Computed values

Formula	Space group	Functional	Remark	Highest-frequency Γ mode without LO–TO splitting [1/cm]
RbAu2Br3	Cmcm	PET-OMAD-S (machine-learned potential)	without LO-TO splitting	208